DFT results

LDA gives strontium ruthenium oxide (SrRu2O6) in P-31m, No. 162 (sheared by +1.5% between the [1-100] and [0001] axes) a strain energy of 0.415 meV per atom and a shearing stress of 0.677 GPa.

r²SCAN gives Mg2Se3O in P21, No. 4 (same cell size and shape as Mg2S3O) a calculated lowest direct band-gap energy E_dir of 1.442 eV.

HSE06 predicts that cesium rubidium magnesium bromide (CsRb2MgBr5) in Immm, No. 71 (under biaxial strain of +0.75% in the (100) plane) has a calculated E_gap of 4.96 eV.

SG4 predicts that Zr4Te3Se in C2 has a B_0 of 114 GPa.